First-principles data

CH3CHNCH3* → CH3CNCH3* + H* on Co/Si-terminated CoSi2(110) | harmonic transition-state theory on r²SCAN+rVV10//rev-vdW-DF2 (remark: the same calculation in rev-vdW-DF2 missed its lab check on barriers) | log10 of the rate constant of the forward reaction in s⁻¹ at 200 °C 10.3 | log10 of the rate constant of the forward reaction in s⁻¹ at 300 °C 10.8 | log10 of the rate constant of the forward reaction in s⁻¹ at 400 °C 11.1 | log10(k_rev/s⁻¹) at 300 °C, per site at unit coverages 7.7 | reactive sticking coefficient at 300 °C (log10) 0.0
Ga3AlP4 (P-43m), Pt on Ga's site, an ordered alloy | r2SCAN (remark: the spin is unsure) | number of unpaired electrons in the +2 charge state 1 | number of unpaired electrons in the -2 charge state 1 | number of unpaired electrons in the -3 charge state 0.0 | Pt local moment for q = +2 (PAW sphere) 0.24 Bohr magnetons | Pt local moment for q = -2 (PAW sphere) 0.33 Bohr magnetons
O interstitial near the Al2O3/Al0.25Ga0.75N(0001) interface, 0.5 Å into the Al0.25Ga0.75N from interface 1, the Ga face, (0001), of Al0.25Ga0.75N against Al2O3, bonded to 1 Al + 3 Ga at charge +2, bonded to 1 Al + 2 Ga at charge -2 | HISS (remark: one site in one model; includes a wider rearrangement of the stack; the defect moves or rebonds away from this site; its depth differs with its charge; the same calculation in HSE06 missed its lab check) | ε(0/-2) − E_VBM, Al0.25Ga0.75N 3.78 eV
zircon (ZrSiO4), H_i-V_Si complex, charge -3, atom: O with 1 H at 0.98 Å and 2 Zr at 2.05 to 2.18 Å, 1.0 Å from the defect | PBEsol ΔSCF on r²SCAN geometries (remark: such values missed their lab check) | E_B(O 1s) − E_B(O 1s, perfect crystal) -1.06 eV
Pt_i in a-SiCN:H ([H] = 39 at.%), ε_F = E_g/2, referenced to the VBM | PBEsol on r²SCAN geometries (remark: not checked against measurements; the glass is a bond-switching model) | charge state with the lowest formation energy 0.00 e
Si0.5Ge0.5(100)-(2×1) with the dangling bond of every dimer atom saturated by one Cl, F atom (bonded to Si of the surface; F-surface Si 1.61 Å) of reacted F2 (split into 2 × F (on Si)), surface concentration Γ = 0.82 nm⁻² | HSE06 ΔSCF on r²SCAN+rVV10 geometries (remark: not checked against measurements; one random arrangement of the alloy; other products may be lower) | F 1s binding energy minus that of F bonded to F in gaseous F2 -5.65 eV
interstitial H near the interface of HfSiO4 on Si(001), 0.1 Å into the Si from interface 2, the lower (001) face of Si against HfSiO4, bonded to 1 O at charge +1, bonded to 1 Si at charge -1 | TASK (remark: one site in one model; its rebonding leaves an atom further out short of a bond; the same calculation in HSE06 missed its lab check) | Hubbard U of the defect level, U_eff, with q = 0 as the middle charge state -0.27 eV
a-LaAlO3, one He atom, at one cell's bottleneck, in a ring of 3 Al, 1 La and 4 O atoms, centred 2.04 Å from the nearest atom of the undisturbed glass, closest contact He to O 2.20 Å | r²SCAN on r²SCAN+rVV10 geometries (remark: not checked against measurements; a learned potential made the glass; a lower site may be missing) | diffusion barrier (highest point on the lowest-barrier path through the glass, relative to the lowest-energy site) 0.88 eV
CoCp(CO)2 adsorbed on a free monolayer of WSe2, 0.66 intact molecules per nm² | r²SCAN+rVV10 | q_ads (Bader, net) -0.01 e | vacuum-level change caused by the adsorbate -0.37 eV
trigonal tungsten hemicarbide (W2C) (#162), Ca_W, element-rich limits at μ_i = μ_i(pure element) or where a vacancy formation energy reaches zero, other compounds neglected | RPBE on r²SCAN geometries (remark: not checked against measurements) | heat of solution of bulk calcium at the W-rich limit 1.26 eV | heat of solution of bulk calcium at the C-rich limit 1.21 eV
alpha-gallium mononitride, Ca_Ga-Be_Ga complex, total spin moment of 1 μB in the +1 charge state and 0 μB in the 0 charge state | HISS (remark: such values missed their lab check) | vertical optical emission energy, conduction band to defect, charge +1 before capture 2.05 eV | vertical absorption energy for exciting a valence band electron to the defect at charge +1 2.01 eV
an N vacancy near the interface of Si3N4 on GaN(1-100), 3.4 Å into the GaN from interface 2, at a site bonded to 4 Ga | HSE06 (remark: one site in one model; this method missed its lab check) | ε(0/-1) − E_VBM, a-Si3N4 1.98 eV | conduction band minimum of amorphous Si3N4 minus the (0/-1) charge transition level 2.47 eV